First-principles data

[HISS] monoclinic HfO₂, Ni interstitial (Niᵢ), net spin 0 μB at charge 0 and 1 μB at charge -1 (remark: a lower electronic state was found; one charge is never the lowest (negative U); the host also self-traps holes; such values missed their lab check): vertical PL energy, valence band hole captured by the defect at q = -1 = 4.83 eV
[harmonic transition-state theory on RPBE//rev-vdW-DF2] the reaction CH3CH2OH* → CH3CH2O* + H* on Ru(0001) precovered with 1.3 cod per nm², 1.59 nm² cell, cod: 1,5-cyclooctadiene (remark: any barrier to entering the layer is left out): common logarithm of the reaction probability per surface collision from the gas phase at 300 °C, layer blocking not included = -10.3
[transition-state theory on RPBE with PBEsol's prefactor] isolated Mn adatom at the B-type step (triangular microfacet) on Rh(111) (remark: the same calculation in r2SCAN+rVV10 missed its lab check on barriers): jump rate per path parallel to the step at its foot, 25 °C = 1e+07 s⁻¹, jump rate per path parallel to the step at its foot, 100 °C = 1.2e+08 s⁻¹, jump rate per path parallel to the step at its foot, 250 °C = 2e+09 s⁻¹, jump rate per path parallel to the step at its foot, 400 °C = 9.8e+09 s⁻¹
[hybrid DFT (HSE06)] α-Al₂O₃ in R3̄c, #167, substitutional Tc impurity at the Al site (TcAl), charge +2, spin 1, about C1 symmetry, nucleus: O with 3 Al at 1.88 to 2.04 Å and 1 Tc at 1.93 Å, 1.93 Å from the atom with the most spin: ¹⁷O A-tensor eigenvalue of smallest magnitude = -6.83 MHz, ¹⁷O A-tensor eigenvalue of intermediate magnitude = 7.09 MHz, ¹⁷O principal hyperfine coupling constant (largest in magnitude) = -11.6 MHz, core contribution to the ¹⁷O Fermi contact term = 7.37 MHz